Computed values

When β-KBiSe2 is calculated with HSE06, the assured hole complexity factor calculated with the HSE06 hybrid functional is 19.1, the assured hole density-of-states effective mass (HSE06) is 10.30 m_0, the HSE06 Fermi surface complexity factor for electrons is 1.6, the me* (HSE06, lightest direction) is 0.17 m_0, the HSE06 electron effective mass along the heaviest direction is 1.52 m_0 and the minimum vertical separation between the two lowest conduction bands near the CBM (HSE06) is 1.71 eV. We ran HSE06 on SrSnSe2 (R-3m) and found that its assured hole complexity factor calculated with the HSE06 hybrid functional is 0.9, its assured hole density-of-states effective mass (HSE06) is 0.34 m_0, its HSE06 Fermi surface complexity factor for electrons is 1.1, its me* (HSE06, lightest direction) is 0.19 m_0, its HSE06 electron effective mass along the heaviest direction is 0.72 m_0 and its minimum vertical separation between the two lowest conduction bands near the CBM (HSE06) is 1.14 eV. When LiZnInAsP (P3m1) is calculated with HSE06, the assured hole complexity factor calculated with the HSE06 hybrid functional is 1.0, the assured hole density-of-states effective mass (HSE06) is 0.45 m_0, the HSE06 Fermi surface complexity factor for electrons is 0.9, the me* (HSE06, lightest direction) is 0.10 m_0, the HSE06 electron effective mass along the heaviest direction is 0.15 m_0 and the minimum vertical separation between the two lowest conduction bands near the CBM (HSE06) is 0.73 eV. When MgCd2P2 (P-3m1) is calculated with HSE06, the assured hole complexity factor calculated with the HSE06 hybrid functional is 5.2, the assured hole density-of-states effective mass (HSE06) is 1.54 m_0, the HSE06 Fermi surface complexity factor for electrons is 6.5, the me* (HSE06, lightest direction) is 0.22 m_0, the HSE06 electron effective mass along the heaviest direction is 0.22 m_0 and the minimum vertical separation between the two lowest conduction bands near the CBM (HSE06) is 0.90 eV.